Computed values

| Crystal | Space group | Case | Functional | Remark | Result |
|---|---|---|---|---|---|
| clean (010) face of orthorhombic NiSi (Pnma, shortest axis b) | - | C atom (bonded to 3 H and Si) of intact adsorbed SiMeCl3, coverage 0.89 per nm² | PBEsol ΔSCF on r2SCAN+rVV10 geometries | not checked against measurements; the thin slab distorts; the surface is metastable, as it has a lower form; at best metastable, as a reacted form is lower | core-level C 1s binding-energy shift (relative to C bonded to 3 H and Si in gaseous SiMeCl3, after adding the adsorbate-free surface's work function) -1.79 eV |
| CoSi | P2₁3 | unsupported nanowire of diameter 0.98 nm with its axis along [111], made, 54 atoms per repeat, as Co27Si27 | r2SCAN meta-GGA | this method missed its lab check on elements' work functions; partly reconstructed from the ideal cut; magnetic here, unlike the bulk, perhaps spuriously | work function 4.72 eV |